- rutile TiO2 with 1 W for Ti and 2 N for O in 16 formula units, lowest arrangement found, stress-free, space group Fmm2: HSE06 on r²SCAN+rVV10 geometries (remark: not checked against measurements) theoretical band gap 3.17 eV
- SnSSe (S-Sn-Se from the bottom) on GaSe bilayer in AbbA BaC stacking, sites lettered from the bottom, anions in capitals, strained to a common lattice: HSE06 on r²SCAN+rVV10 geometries (remark: not checked against measurements) theoretical band gap 1.08 eV
- antipolar Pbca phase of ZrO2 with 3.12% of anion sites occupied by N and 1.56% of O sites left vacant for charge compensation, clamped to the polar phase's (111) plane at +2% biaxial strain, in its own lowest orientation, Zr32O61N2 cell: r²SCAN (remark: not checked against measurements) theoretical band gap (counting any defect levels) 3.74 eV
- rock salt AlN with B on 4.17% of the cation sites and La on 4.17% of the cation sites, stress-free, one quasi-random Al44B2La2N48 cell: HSE06 on r²SCAN+rVV10 geometries (remark: this method missed its lab check) theoretical band gap (counting any defect levels) 4.71 eV
- ZnO in the flat-layer P6_3/mmc-type hexagonal structure (planarity imposed), with Li on 4.17% and B on 4.17% of cation sites, stress-free, one quasi-random Zn44Li2B2O48 cell: GGA-PBEsol (remark: the same calculation in HSE06 missed its lab check) theoretical band gap (counting any defect levels) 0.97 eV
- a 3-layer stack of α-In2Se3-type Ga2Se3 (fourfold side down) in AbBcA BaAcB AbBcA stacking, sites lettered from the bottom, anions in capitals: optB86b-vdW (remark: not checked against measurements; rough, as the gap is nearly or fully closed; a negative gap means that bands overlap) theoretical band gap -0.12 eV
- wurtzite AlN with Be on 18.8% of the cation sites and compensating vacancies on 6.25% of the N sites, stress-free, one quasi-random Al39Be9N45 cell: HSE06 on r²SCAN+rVV10 geometries (remark: this method missed its lab check) theoretical band gap (counting any defect levels) 3.33 eV
- periodic stack of TiO2 and HfO2 (101) layers sharing one rutile lattice, 3 and 1 cation planes in turn, stress-free, space group P21/c: HSE06 on r²SCAN+rVV10 geometries (remark: not checked against measurements; the rutile cell can't hold a distortion that may lower it) theoretical band gap 3.58 eV
- wurtzite Al0.67Sc0.33N with Zn on 8.33% of the cation sites and Ti on 8.33% of the cation sites, stress-free, one quasi-random Al24Sc16Ti4Zn4N48 cell, uniform polarization reversal through the layered hexagonal structure: HSE06 on r²SCAN+rVV10 geometries theoretical band gap (at the transition state) 1.99 eV
- polar o-HfO2 co-doped on the cation sublattice with Y (6.25%) and Ta (6.25%), clamped to the polar phase's (001) plane at -2% biaxial strain, in its own lowest orientation, one quasi-random Hf28Y2Ta2O64 cell: HSE06 on r²SCAN+rVV10 geometries (remark: not checked against measurements) theoretical band gap (counting any defect levels) 5.38 eV
- nonpolar layered hexagonal AlN in which the layers are held flat and yttrium substitutes for 25% of the cations by filling neighboring basal layers in sequence, stress-free, Al36Y12N48 cell: HSE06 on r²SCAN+rVV10 geometries (remark: this method missed its lab check) theoretical band gap (counting any defect levels) 2.58 eV
- AlN in the flat-layer P6_3/mmc-type hexagonal structure (planarity imposed), with Zn on 16.7% and Si on 16.7% of cation sites, clamped to the wurtzite phase's (0001) plane at +3% biaxial strain, one quasi-random Al32Zn8Si8N48 cell: HSE06 on r²SCAN+rVV10 geometries (remark: this method missed its lab check) theoretical band gap (counting any defect levels) 3.69 eV
- ZB AlN:Ca (Ca on 12.5% of cation sites, compensating V_N on 4.17% of N sites), stress-free, one quasi-random Al42Ca6N46 cell: r²SCAN (remark: the same calculation in HSE06 missed its lab check) theoretical band gap (counting any defect levels) 1.30 eV
- polar orthorhombic (Pca21) HfO2 with La on 12.5% of the cation sites and compensating vacancies on 3.12% of the O sites, (001) film at 0% biaxial strain, one quasi-random Hf28La4O62 cell, lowest unconstrained path found for polarization reversal in 32 formula units: HSE06 on r²SCAN+rVV10 geometries theoretical band gap (at the transition state) 4.79 eV
- oxygen-deficient, aluminum-doped ZrO2 in the polar Pca21 structure (compensating vacancies on 3.12% of O sites, dopants on 12.5% of cation sites and filling adjacent cation layers one by one along the c axis), stress-free, Zr28Al4O62 cell, lowest unconstrained path found for polarization reversal in 32 formula units: HSE06 on r²SCAN+rVV10 geometries (remark: the polar phase is strongly distorted) theoretical band gap (at the transition state) 5.39 eV
- B1-phase ZnO with Na occupying 4.17% and B occupying 4.17% of cation sites, stress-free, one quasi-random Zn44Na2B2O48 cell: HSE06 on r²SCAN+rVV10 geometries (remark: this method missed its lab check) theoretical band gap (counting any defect levels) 2.85 eV